{"formula": "La₂Pd₄Pt₂Ga", "sg": "C2/m", "xc": "hybrid DFT (HSE06)", "remark": "doubtful: it includes the strain energy of another functional's geometry", "E_f [eV per atom]": -1.05}
{"formula": "barite-type KBF₄", "xc": "DFT (PBEsol)", "E_f [eV per atom]": -3.05, "experiment": "formation enthalpy = -1882 kJ/mol (298 K)"}
{"formula": "Pd4AuSn", "sg": "C2/m", "xc": "r²SCAN+D3(BJ)-ATM", "E_f [eV per atom]": -0.36}
{"formula": "Mg3Y4Ru2", "sg": "P2/m", "xc": "SG4", "remark": "doubtful: it includes the strain energy of another functional's geometry", "E_f [eV per atom]": -0.15}
{"formula": "WMoGe₂", "sg": "P6̄m2", "xc": "PET-OMAD-S (machine-learned potential)", "E_f [eV per atom]": -0.01}
{"formula": "Y4C2Te", "sg": "R-3m", "xc": "r²SCAN+SOC", "remark": "doubtful: it includes the strain energy of another functional's geometry", "E_f [eV per atom]": -0.80}
{"formula": "Ti4Mn16Al3Ga", "sg": "P-43m", "xc": "DFT (PBEsol)", "E_f [eV per atom]": -0.27}
{"formula": "Sc₄SnBi", "sg": "Imma", "xc": "DFT (r2SCAN)", "E_f [eV per atom]": -0.68}
{"formula": "Nb₂Pt₂Ag₃Pd₅", "sg": "Cm", "xc": "PET-MAD-S 1.6 (machine-learned potential)", "E_f [eV per atom]": -0.29}
{"formula": "Na₃AgAu₂C₆", "sg": "C2/m", "xc": "rev-vdW-DF2", "remark": "doubtful: it includes the strain energy of another functional's geometry", "E_f [eV per atom]": 0.29}
{"formula": "Pb₂CdSTe₂", "sg": "P3̄m1", "xc": "r²SCAN+rVV10", "E_f [eV per atom]": -0.53}
{"formula": "FeCo6Pd", "sg": "P3m1", "xc": "hybrid DFT (HSE06)", "remark": "doubtful: it includes the strain energy of another functional's geometry", "E_f [eV per atom]": 0.00}
{"formula": "PdAuCuSn₂", "sg": "P3m1", "xc": "N12", "remark": "doubtful: it includes the strain energy of another functional's geometry", "E_f [eV per atom]": -0.27}
{"formula": "Rh5NiIn6", "sg": "P2/m", "xc": "DFT (PBEsol)", "E_f [eV per atom]": -0.37}
{"formula": "KSrBi", "sg": "P63/mmc", "xc": "DFT (PBEsol)", "E_f [eV per atom]": -0.72}
{"formula": "Ca₅PdAg₄", "sg": "P4/mmm", "xc": "optB88-vdW", "remark": "doubtful: it includes the strain energy of another functional's geometry", "E_f [eV per atom]": -0.46}